With r2SCAN, we obtain for KNa2CuAg2As2 in C2/m, monoclinic a density of 4.67 g cm⁻³, a ΔE vs. competing phases of -10 meV per atom and an atomization energy per atom of 2.71 eV/atom.
Calculations on MnAs2 in Pnnm with r2SCAN yield a density of 6.13 g cm⁻³, a ΔE vs. competing phases of 21 meV per atom, an atomization energy per atom of 3.27 eV/atom and a total density of states (TDOS) at EF of 0.31 per eV per atom.
Calculations on Be2TeSe in I-42d, tetragonal with r2SCAN+rVV10 yield a density of 4.75 g cm⁻³, a ΔE vs. competing phases of 27 meV per atom and an atomization energy per atom of 3.92 eV/atom.
Calculations on TiTa(PO4)3 in R-3, rhombohedral with r2SCAN yield a density of 3.61 g cm⁻³, a ΔE vs. competing phases of -16 meV per atom and an atomization energy per atom of 6.10 eV/atom.